First-principles data

r²SCAN+rVV10//rev-vdW-DF2 predicts that the reaction CH3CHO* + O* → CH3CO* + OH* on W(110) (remark: the same calculation in rev-vdW-DF2 missed its lab check) has a reaction barrier referenced to the separately adsorbed reactants of 1.62 eV.
RPBE//rev-vdW-DF2 predicts that the reaction TiCl4* + Al* → TiCl3* + AlCl* on Al-terminated γ-TiAl(110) (remark: the saddle is only one stage's, and another may be higher; DFT didn't follow the whole path) has a reaction barrier referenced to the separately adsorbed reactants of 0.29 eV.